Computed values

Within DFT-LDA, PbSnBi2 (P3m1) (+0.75% biaxial strain in the (0001) plane) (remark: doubtful) is found to have a mean Fermi velocity of 5.559 10⁵ m/s. Within DFT (PBE), CuLiF2 (P4/mmm) is found to have a mean Fermi velocity of 1.979 10⁵ m/s. Within WC, TaN (P63/mmc) (remark: doubtful) is found to have a mean Fermi velocity of 4.949 10⁵ m/s. Within PW91, CdSe (Fm-3m) is found to have a mean Fermi velocity of 4.151 10⁵ m/s. ordered Hf0.5Zr0.5N (P-6m2) (+3.6% uniaxial deformation along [0001]) was studied in r2SCAN meta-GGA (remark: doubtful), where its mean Fermi velocity equals 5.579 10⁵ m/s. Within DFT-LDA, Al2Ni (P-3m1) (remark: doubtful) is found to have a mean Fermi velocity of 5.807 10⁵ m/s. ZnAgLuPr (P4mm) was studied in r2SCAN meta-GGA, where its mean Fermi velocity equals 1.650 10⁵ m/s. Within DFT (PBEsol), PtAg3 (Pm-3m) is found to have a mean Fermi velocity of 8.230 10⁵ m/s, a shear modulus (Hill average) of 43.36 GPa, a Young's modulus (Hill average) of 118.8 GPa, an elastic constant C11 of 184.2 GPa, an elastic constant C12 of 137.4 GPa and an elastic constant C44 of 65.41 GPa. Within r2SCAN meta-GGA, ZnSiSb2 (P4/mmm) is found to have a mean Fermi velocity of 10.99 10⁵ m/s. B2 CoFe was studied in r2SCAN meta-GGA (remark: doubtful), where its mean Fermi velocity equals 7.766 10⁵ m/s. AuSb2 (Fm-3m) (on the lattice of AuGa2) was studied in DFT (PBEsol) (remark: doubtful), where its mean Fermi velocity equals 9.914 10⁵ m/s. Within r2SCAN meta-GGA, CuGaOTe (R3m) (at 2 GPa) (remark: doubtful) is found to have a mean Fermi velocity of 6.037 10⁵ m/s. Within DFT (PBE), LuIn3 (Pm-3m) is found to have a mean Fermi velocity of 7.874 10⁵ m/s, a shear modulus (Hill average) of 23.68 GPa, a Young's modulus (Hill average) of 62.07 GPa, an elastic constant C11 of 83.17 GPa, an elastic constant C12 of 40.26 GPa and an elastic constant C44 of 25.30 GPa. Within rSCAN, SnGe (C2/m) (+4.5% biaxial strain in the (010) plane, other dimensions held) (remark: doubtful) is found to have a mean Fermi velocity of 8.860 10⁵ m/s. BiSnCuPd (P3m1) (at the lattice parameters of AuCuSnBi) was studied in DFT (PBEsol) (remark: doubtful), where its mean Fermi velocity equals 8.828 10⁵ m/s. Within DFT (PBE), CsCl-type AlIr is found to have a mean Fermi velocity of 4.759 10⁵ m/s. rock-salt NbC (Fm-3m) was studied in DFT (PBE) (remark: doubtful), where its mean Fermi velocity equals 8.185 10⁵ m/s. Within r2SCAN meta-GGA, simple cubic Bi (remark: doubtful) is found to have a mean Fermi velocity of 17.57 10⁵ m/s. Within DFT-LDA, AlBNSb (P3m1) (at the lattice parameters of AlBNAs) (remark: doubtful) is found to have a mean Fermi velocity of 8.932 10⁵ m/s. Within DFT (PBEsol), BiSb (Fm-3m) is found to have a mean Fermi velocity of 7.343 10⁵ m/s and an energy relative to the P2/m structure of 17.32 meV/atom. Within WC, SnInCu2 (P4/mmm) (at the lattice parameters of Ag2InSn) is found to have a mean Fermi velocity of 10.67 10⁵ m/s. Within DFT (PBE), AlPb2 (I4/mmm) (remark: doubtful) is found to have a mean Fermi velocity of 9.017 10⁵ m/s. hcp Hf was studied in rSCAN (remark: doubtful), where its mean Fermi velocity equals 3.980 10⁵ m/s. PbAl2 (Fm-3m) was studied in r2SCAN+D3(BJ), where its mean Fermi velocity equals 9.269 10⁵ m/s. Within rSCAN, MoTiN2 (P-6m2) (P = 4 GPa) is found to have a mean Fermi velocity of 2.474 10⁵ m/s. Within DFT (PBE), BiCd2 (P6/mmm) is found to have a mean Fermi velocity of 8.568 10⁵ m/s. BiIn (P4/nmm) (under biaxial strain of +0.5% in the (001) plane) was studied in DFT (PBE) (remark: doubtful: the k-mesh, or the interpolation on it, may be too coarse), where its mean Fermi velocity equals 6.193 10⁵ m/s. theta-Ga2Cu (P4/mmm) (under biaxial strain of +4.5% in the (001) plane) was studied in r2SCAN meta-GGA (remark: doubtful), where its mean Fermi velocity equals 10.69 10⁵ m/s and its energy relative to the unstrained cell equals 22.21 meV/atom. Within DFT (PBEsol), VMoN2 (P4/mmm) (at 3 GPa) (remark: doubtful) is found to have a mean Fermi velocity of 3.969 10⁵ m/s and a largest spin moment on one atom of 0.405 μB. CuAg2Ge (P3m1) (P = 5 GPa) was studied in DFT (PBE) (remark: doubtful), where its mean Fermi velocity equals 9.070 10⁵ m/s. Al (Fm-3m) was studied in PW91 (remark: doubtful), where its mean Fermi velocity equals 14.92 10⁵ m/s. BiInLiCl (P-6m2) was studied in DFT (PBE), where its mean Fermi velocity equals 3.230 10⁵ m/s.